Compound	System	Method	Remark	Maximum total electron-impact ionization cross section [Å²]
gaseous SiH3(SMe)	name: (methanethiolato)silane	binary-encounter-Bethe (BEB) theory on G0W0 levels//ωB97X-D3(BJ)	this method missed its lab check	11.7